crystal  space group  system  theory  remark  result
1T-titanium ditelluride  No. 164  Sn-for-Te substitution (SnTe), 1/18 substitution  PET-OMat-S (machine-learned potential)  doubtful: it includes the strain energy of another functional's geometry  substitutional energy 1.57 eV
Mg<sub>4</sub>La<sub>2</sub>PtAg  No. 38  -  HSEsol  -  average DOS within approximately ±0.2 eV of the Fermi level 0.435 states/eV per atom
Y<sub>2</sub>PdCuAl<sub>4</sub>  No. 38  -  TM  -  average DOS within approximately ±0.4 eV of the Fermi level 0.345 states/eV per atom
ordered MgZr<sub>0.5</sub>Ti<sub>0.5</sub> (110) surface  No. 99  10.5-Å-thick slab  DFT (LDA)  -  average DOS within approximately ±0.2 eV of the Fermi level 1.219 states/eV per atom
Ni<sub>3</sub>CuAl<sub>6</sub>  No. 156  -  hybrid DFT (HSE06)  -  average DOS within approximately ±0.4 eV of the Fermi level 0.178 states/eV per atom
IrGe (100) surface  No. 62  5.6-Å-thick slab  DFT (LDA)  doubtful  average DOS within approximately ±0.2 eV of the Fermi level 0.718 states/eV per atom
NbW<sub>4</sub>Mo<sub>2</sub> (100) surface  No. 42  7.9-Å-thick slab  HISS  -  calculated band gap E<sub>g</sub> 0.00 eV
RbKBrI (110) surface  No. 123  10.4-Å-thick slab  HSE06+D3(BJ)  -  electron affinity χ 1.41 eV
La<sub>2</sub>AuZn<sub>4</sub>Al<sub>3</sub>  No. 115  neutral La antisite on the Al site (LaAl) (4-fold site), 30-atom supercell  r²SCAN+SOC  -  average DOS within approximately ±0.4 eV of the Fermi level 0.401 states/eV per atom
chromium dinitride  No. 194  vanadium-for-Cr substitution, 1/18 substitution  DFT (r2SCAN)  -  unit-cell edge length a 2.718 Å; lattice parameter c 7.330 Å; average of the 6 shortest interatomic distances from the doping site 1.970 Å; per-atom volume change ΔV/V<sub>0</sub> 0.442 %
Ca<sub>3</sub>Y  No. 129  neutral Ca monovacancy (VCa) (site 1 of 3), calcium-rich, 32 atoms/cell  r²SCAN+SOC  doubtful: it includes the strain energy of another functional's geometry  E<sub>form</sub> 1.32 eV
Ir<sub>3</sub>Pd<sub>5</sub>  No. 65  -  BEEF-vdW  -  average DOS within approximately ±0.4 eV of the Fermi level 1.365 states/eV per atom
Y<sub>5</sub>ScNi<sub>2</sub>Zn<sub>4</sub>  No. 12  -  DFT (PBEsol)  -  average DOS within approximately ±0.4 eV of the Fermi level 0.707 states/eV per atom; modulus of rigidity (Hill average) 37.31 GPa; E<sub>Hill</sub> 96.27 GPa; maximum zone-centre vibrational frequency of the computational cell 213.3 cm^-1; Poisson's ratio (Hill) 0.290; longitudinal wave speed c<sub>L</sub> in a polycrystal 4.588 km/s
Hf2TiMo3N6  P1  -  DFT (r2SCAN)  -  unit-cell edge length a 5.067 Å; b 5.067 Å; lattice parameter c 6.404 Å
2H delafossite cuprous aluminate  -  Ag-for-Cu substitution (AgCu), 1/8 substitution  DFT (PBEsol)  -  substitutional energy 0.56 eV
InAl<sub>3</sub>P<sub>3</sub>As  No. 25  -  mBJ  -  calculated largest gap near E<sub>F</sub> 2.148 eV; calculated HOMO-LUMO gap 2.148 eV